Simulation summary

According to r2SCAN on HSE06 geometries, the vacancy–F complex (v_{O}–F_{O}) in hexagonal La2O3 (space group P-3m1, No. 164) (charge -1, spin 1, on the O site with 6 La at a mean 2.73 Å and the O site with 4 La at a mean 2.39 Å, about Cs symmetry, nucleus: La with 6 O at 2.31 to 2.75 Å and 1 F at 2.93 Å, 3.71 Å from the atom with the most spin) (remark: hardly checked against measurements for such a metal; the orbital term is left out, and may be large; the isotropic part lacks core polarization) has an isotropic ¹³⁹La hyperfine coupling a of 100 MHz and an axial ¹³⁹La hyperfine coupling b (A∥ = a + 2b) of 10.0 MHz.